Calculated properties

Mn substituting for Si at the coincidence interface of C54 TiSi2(001) with Ta-terminated WC-type TaN(0001) (one solute atom per 1.38 nm², matched at 7:19 surface cells, rotated by 4.2°, TaN strained by -1.2% and -1.8%, with a the shortest axis and c the longest) was studied in RPBE (remark: the same calculation in r2SCAN missed its lab check; an idealized interface, with no sites tried inside the TaN; may depend strongly on the coverage; the conductor would break within itself first), where its ΔW_sep per solute atom (Rice-Wang), solute on the TiSi2 fracture surface, negative for embrittlement equals 0.09 eV.

Within PBEsol, arsenic at the sigma-3 (110) CSL twist boundary of body-centred cubic Mo (A = 0.84 nm² per solute) (remark: only its sign in r2SCAN was checked against measurements) is found to have a Rice-Wang change in cleavage work per impurity atom (negative when embrittling), impurity left in place on cleavage of -1.82 eV.

Within RPBE, B substituting for Si at the coincidence interface of Si-terminated CoSi2(111) with bcc Ta(110) (1.22 nm² of interface per solute atom, supercell with 5:8 surface cells, rotation angle 24.7°, in-plane strains in Ta of 0.5% and -1.5%) (remark: the same calculation in r2SCAN missed its lab check; an idealized interface, with no sites tried inside the Ta; the conductor would break within itself first) is found to have a ΔW_sep per solute atom (Rice-Wang), solute on the CoSi2 fracture surface, negative for embrittlement of 0.56 eV.

W substituted on the Al sublattice at the Al-terminated θ-CuAl2(001) ‖ O-terminated α-quartz SiO2(0001) coincidence interface (1 solute per 1.08 nm², 3:5 surface unit cell match, twist angle 15°, SiO2 strain 3.5% and -0.4%) was studied in RPBE (remark: the same calculation in r2SCAN missed its lab check; an idealized interface, with no sites tried inside the SiO2; the partner has distorted; the conductor would break within itself first; the fracture surfaces are metastable; the bare oxygen-rich face may have a lower form), where its ΔW_sep per solute atom (Rice-Wang), solute on the CuAl2 fracture surface, negative for embrittlement equals 0.13 eV.

Within RPBE, Cu-for-Sc substitution at the Al3Sc(111)‖3C-SiC(111) (Si-terminated) coincidence interface (1 solute per 1.16 nm², 4:13 surface unit cell match, twist angle 13.9°, SiC strain 4.1% and 4.1%) (remark: the same calculation in r2SCAN missed its lab check; an idealized interface, with no sites tried inside the SiC; the conductor would break within itself first) is found to have a ΔW_sep per solute atom (Rice-Wang), solute on the Al3Sc fracture surface, negative for embrittlement of 0.73 eV.

Within PBEsol, the Σ3 (111)[1-10] symmetric tilt CSL boundary in CsCl-type RhAl with Al substituted by Mg (A = 0.61 nm² per solute) (remark: not checked against measurements; the fracture surfaces are metastable) is found to have a change in Griffith work of interfacial separation per solute atom (Rice-Wang, negative if embrittling), solute at the energetically preferred site on either fracture surface of -0.53 eV.

Within PBEsol, Ti substituting for Co at the Σ3 (112)[1-10] symmetric tilt grain boundary in fluorite CoSi2 (one solute atom per 1.04 nm²) (remark: not checked against measurements; the fracture surfaces are metastable) is found to have a change in Griffith work of interfacial separation per solute atom (Rice-Wang, negative if embrittling), solute at the energetically preferred site on either fracture surface of -1.40 eV.

Mn substituting for Mo at the coincidence interface of tetragonal MoSi2(110) with Si-terminated 3C-SiC(111) (one solute atom per 0.71 nm², matched at 4:9 surface cells, rotated by 0.1°, SiC strained by -2% and -2.3%) was studied in r2SCAN (remark: this method missed its lab check; an idealized interface, with no sites tried inside the SiC; includes a transfer of charge that parted faces wouldn't have), where its ΔW_sep per solute atom (Rice-Wang), solute on the SiC fracture surface, negative for embrittlement equals 1.40 eV and its change in work of separation per unit area, solute on the SiC fracture surface equals 0.32 J m-2.

Within r2SCAN, tungsten impurity at the CSL Σ9 (114)[1-10] symmetric tilt boundary in fcc iridium (A = 1.25 nm² per solute) (remark: only its sign was checked against measurements; the parted cell's thin grains changed as it relaxed) is found to have a Rice-Wang change in cleavage work per impurity atom (negative when embrittling), impurity left in place on cleavage of 0.80 eV and a Δ(2γ_int), solute left at its as-cleaved site of 0.10 J m-2.

silver substituting for copper at the Σ5 (310)[001] symmetric tilt grain boundary in θ-CuAl2 (A = 0.91 nm² per solute) was studied in r2SCAN (remark: not checked against measurements), where its change in Griffith work of interfacial separation per solute atom (Rice-Wang, negative if embrittling), solute at the energetically preferred site on either fracture surface equals -0.64 eV, its change in work of separation per unit area (solute at its most stable site on either fracture surface) equals -0.11 J m-2 and its E(solute at its most stable site on either fracture surface) − E(solute substituted in bulk CuAl2) equals -0.73 eV.

tin at the coincidence-lattice interface between Mo(110) and bcc Ta(110) (0.63 nm² of interface per solute atom, supercell with 9:8 surface cells, rotation angle 19.5°, in-plane strains in Ta of 1.1% and 1.1%) was studied in PBEsol (remark: the same calculation in r2SCAN missed its lab check; an idealized interface, with no sites tried inside the Ta; an atom of the conductor has entered the other material), where its Rice-Wang strengthening energy per solute atom (positive = strengthening, negative = embrittling), solute remaining on the Mo surface equals -2.86 eV.

Within r2SCAN, interfacial V in the Ru(0001)/β-Si3N4(0001) coincidence-lattice supercell (1 solute per 1.58 nm², 25:3 surface unit cell match, twist angle 30°, Si3N4 strain 2.6% and 2.6%) (remark: this method missed its lab check; an idealized interface, with no sites tried inside the Si3N4; the fracture surfaces are metastable) is found to have a Rice-Wang strengthening energy per solute atom (positive = strengthening, negative = embrittling), solute remaining on the Ru surface of 0.04 eV and a change in ideal work of separation per area, solute remaining on the Ru surface of 0.00 J m-2.

Al substituting for Ti at the Σ3 (112)[1-10] symmetric tilt grain boundary in rock-salt TiN (A = 0.88 nm² per solute) was studied in r2SCAN (remark: not checked against measurements), where its change in Griffith work of interfacial separation per solute atom (Rice-Wang, negative if embrittling), solute at the energetically preferred site on either fracture surface equals -0.13 eV, its change in work of separation per unit area (solute at its most stable site on either fracture surface) equals -0.02 J m-2 and its E(solute at its most stable site on either fracture surface) − E(solute substituted in bulk TiN) equals -0.21 eV.

Pb at the Cu/TiN coincidence phase boundary with (111) planes facing each other and N-terminated TiN (1 solute per 0.66 nm², 4:3 surface unit cell match, twist angle 30°, TiN strain -2.4% and -2.4%) was studied in RPBE (remark: the same calculation in r2SCAN missed its lab check; an idealized interface, with no sites tried inside the TiN), where its ΔW_sep per solute atom (Rice-Wang), solute on the TiN fracture surface, negative for embrittlement equals -2.96 eV.

Within RPBE, Cu substituting for Ni at the coincidence interface of NiAl(110) with Si-terminated 3C-SiC(111) (one solute atom per 1.16 nm², matched at 10:14 surface cells, rotated by 10.9°, SiC strained by 1.4% and -0.6%) (remark: the same calculation in r2SCAN missed its lab check; an idealized interface, with no sites tried inside the SiC) is found to have a ΔW_sep per solute atom (Rice-Wang), solute on the NiAl fracture surface, negative for embrittlement of -0.12 eV.

Within r2SCAN, TaN (WC prototype), (10-11) twin boundary, O interstitial (A = 0.90 nm² per solute) (remark: not checked against measurements) is found to have a change in Griffith work of interfacial separation per solute atom (Rice-Wang, negative if embrittling), solute at the energetically preferred site on either fracture surface of -2.62 eV, a change in work of separation per unit area (solute at its most stable site on either fracture surface) of -0.46 J m-2 and a free-surface segregation energy ΔE_seg^FS in TaN, relative to the solute on an interstitial bulk site, for the most stable site on either fracture surface (negative = segregation favored) of -5.85 eV.

Ta at the coincidence interface of Ir(111) with cubic (3C) SiC(111) terminated by Si (1 solute per 0.77 nm², 4:3 surface unit cell match, twist angle 30°, SiC strain 1.9% and 1.9%) was studied in PBEsol (remark: the same calculation in r2SCAN missed its lab check; an idealized interface, with no sites tried inside the SiC; the conductor would break within itself first), where its Rice-Wang strengthening energy per solute atom (positive = strengthening, negative = embrittling), solute remaining on the Ir surface equals -0.14 eV.

P substituting for Si at the coincidence interface of Si-terminated CoSi2(111) with N-terminated wurtzite AlN(000-1) (one solute atom per 1.10 nm², matched at 9:13 surface cells, rotated by 13.9°, AlN strained by 0.7% and 0.7%) was studied in PBEsol (remark: the same calculation in r2SCAN missed its lab check; an idealized interface, with no sites tried inside the AlN; the conductor would break within itself first), where its ΔW_sep per solute atom (Rice-Wang), solute on the CoSi2 fracture surface, negative for embrittlement equals -0.76 eV.

Within rev-vdW-DF2, Mn substituting for Ti at the coincidence interface of C54 TiSi2(001) with two sheets of graphene (one solute atom per 0.59 nm², matched at 1:4 surface cells, rotated by 0.1°, graphene strained by -2.8% and -3.4%, with a the shortest axis and c the longest) (remark: the same calculation in r2SCAN missed its lab check; an idealized interface, with no sites tried inside the graphene; the fracture surfaces are metastable) is found to have a ΔW_sep per solute atom (Rice-Wang), solute on the TiSi2 fracture surface, negative for embrittlement of -0.05 eV.

Within r2SCAN, interstitial N at the coincidence interface of tetragonal MoSi2(110) with N-terminated wurtzite AlN(000-1) (1 solute per 0.71 nm², 4:9 surface unit cell match, twist angle 0.1°, AlN strain -2.8% and -3.1%) (remark: this method missed its lab check; an idealized interface, with no sites tried inside the AlN; on the faces it's nearly two separate defects; may depend strongly on the coverage; the conductor would break within itself first; the fracture surfaces are metastable) is found to have a ΔW_sep per solute atom (Rice-Wang), solute on the MoSi2 fracture surface, negative for embrittlement of -1.05 eV and a change in work of separation per unit area, solute on the MoSi2 fracture surface of -0.24 J m-2.

Ru at the coincidence interface of Rh(111) with cubic (3C) SiC(111) terminated by Si (1 solute per 0.75 nm², 4:3 surface unit cell match, twist angle 30°, SiC strain 0.7% and 0.7%) was studied in r2SCAN (remark: this method missed its lab check; an idealized interface, with no sites tried inside the SiC; the conductor would break within itself first), where its Rice-Wang strengthening energy per solute atom (positive = strengthening, negative = embrittling), solute remaining on the Rh surface equals -0.10 eV and its change in ideal work of separation per area, solute remaining on the Rh surface equals -0.02 J m-2.

Y at the Cu/β-Si3N4 coincidence phase boundary, (111) plane of Cu against (0001) plane of β-Si3N4 (1 solute per 0.50 nm², 9:1 surface unit cell match, twist angle 0°, Si3N4 strain -0.3% and -0.3%) was studied in r2SCAN (remark: this method missed its lab check; an idealized interface, with no sites tried inside the Si3N4; may not be fully relaxed; the conductor would break within itself first; the fracture surfaces are metastable; includes a transfer of charge that parted faces wouldn't have), where its ΔW_sep per solute atom (Rice-Wang), solute on the Si3N4 fracture surface, negative for embrittlement equals -1.51 eV and its change in work of separation per unit area, solute on the Si3N4 fracture surface equals -0.49 J m-2.

sigma-5 (210)[001] symmetric tilt grain boundary in fcc Cu with V impurity (A = 0.86 nm² per solute) was studied in RPBE (remark: only its sign in r2SCAN was checked against measurements), where its change in Griffith work of interfacial separation per solute atom (Rice-Wang, negative if embrittling), solute at the energetically preferred site on either fracture surface equals -0.04 eV.

Within PBEsol, Ni-site Co at the commensurate NiAl(110)/TaN(0001) heterointerface, with TaN in the WC structure type and Ta-terminated (1 solute per 1.51 nm², 13:20 surface unit cell match, twist angle 16.1°, TaN strain 1.5% and -0.6%) (remark: the same calculation in r2SCAN missed its lab check; an idealized interface, with no sites tried inside the TaN; the conductor would break within itself first) is found to have a ΔW_sep per solute atom (Rice-Wang), solute on the TaN fracture surface, negative for embrittlement of 1.12 eV.

Within PBEsol, interstitial C at the coincidence interface of Al-terminated θ-CuAl2(001) with TiN(001) (one solute atom per 0.72 nm², matched at 1:4 surface cells, rotated by 0°, TiN strained by 0.3% and 0.3%) (remark: the same calculation in r2SCAN missed its lab check; an idealized interface, with no sites tried inside the TiN) is found to have a ΔW_sep per solute atom (Rice-Wang), solute on the TiN fracture surface, negative for embrittlement of 1.02 eV.

Mn at the coincidence boundary between Rh (111) and Ti (0001) (1.00 nm² of interface per solute atom, supercell with 16:13 surface cells, rotation angle 13.9°, in-plane strains in Ti of 1.6% and 1.6%) was studied in r2SCAN (remark: this method missed its lab check; an idealized interface, with no sites tried inside the Ti; the conductor would break within itself first), where its Rice-Wang strengthening energy per solute atom (positive = strengthening, negative = embrittling), solute remaining on the Rh surface equals -0.26 eV and its change in ideal work of separation per area, solute remaining on the Rh surface equals -0.04 J m-2.

Within RPBE, S at the coincidence-site interface formed by Ru(0001) and 3C-SiC(111) with Si termination (1 solute per 0.76 nm², 4:3 surface unit cell match, twist angle 30°, SiC strain 1.4% and 1.4%) (remark: the same calculation in r2SCAN missed its lab check; an idealized interface, with no sites tried inside the SiC; includes a transfer of charge that parted faces wouldn't have) is found to have a ΔW_sep per solute atom (Rice-Wang), solute on the SiC fracture surface, negative for embrittlement of -3.20 eV.

tungsten at the coincidence-lattice interface between Ir(111) and the N-terminated (000-1) face of wurtzite-structure AlN (1 solute per 0.77 nm², 4:3 surface unit cell match, twist angle 30°, AlN strain 1% and 1%) was studied in r2SCAN (remark: this method missed its lab check; an idealized interface, with no sites tried inside the AlN; the fracture surfaces are metastable; includes a transfer of charge that parted faces wouldn't have), where its ΔW_sep per solute atom (Rice-Wang), solute on the AlN fracture surface, negative for embrittlement equals 0.00 eV and its change in work of separation per unit area, solute on the AlN fracture surface equals 0.00 J m-2.

Within r2SCAN, Cr at the coincidence boundary between Cu (111) and Ru (0001) (0.72 nm² of interface per solute atom, supercell with 13:12 surface cells, rotation angle 16.1°, in-plane strains in Ru of -2.7% and -2.7%) (remark: this method missed its lab check; an idealized interface, with no sites tried inside the Ru; the conductor would break within itself first) is found to have a Rice-Wang strengthening energy per solute atom (positive = strengthening, negative = embrittling), solute remaining on the Cu surface of 0.20 eV and a change in ideal work of separation per area, solute remaining on the Cu surface of 0.04 J m-2.